First-principles data

Within ωB97M-V//r2SCAN+rVV10, the reaction Hf* + 4 F* + 2 CH3SH(g) → Hf vacancy + HfF2(SCH3)2(g) + 2 HF(g) at a top Hf atom (originally bonded to 6 F; already out on the surface, 6.3 Å from its lattice site) on F-covered monoclinic HfO<sub>2</sub>(-111), 18.3 F atoms/nm² (in a rebuilt form of the surface, 1.31 nm² cell) (remark: r2SCAN+rVV10 missed its lab check on which materials etch; the surface has many rebuilt forms, and lower ones may exist; the surface is metastable, as it has a lower form) is found to have an energy of the overall reaction per atom removed of 4.47 eV.